- (101)-oriented alpha-cristobalite SiO₂ with a silanol number of 4.9 OH/nm2 (all single silanols), reaction O-Al(iBu)2* + NH3 → O-Al(iBu)(NH2)* + isobutane (co-reactant's ligand exchange; following O-H* + Al(iBu)3 → O-Al(iBu)2* + isobutane; the grafted Al is bonded to one O and one OH of the surface), 1.63 nm² supercell: transition-state theory on HSE06-D3(BJ)//r2SCAN+rVV10 (remark: r2SCAN+rVV10 missed its lab check on barriers; a barrierless path may exist) log10 of the reaction rate per free site (s⁻¹) from the gas phase at 1 Torr and 300 °C 4.2, log10 of the reaction rate per free site (s⁻¹) from the gas phase at 1 Torr and 400 °C 3.9, log10(k/s⁻¹) from the adsorbed state at 100 °C 0.9, log10(k/s⁻¹) from the adsorbed state at 200 °C 3.4, log10(k/s⁻¹) from the adsorbed state at 300 °C 5.0, log10(k/s⁻¹) from the adsorbed state at 400 °C 6.1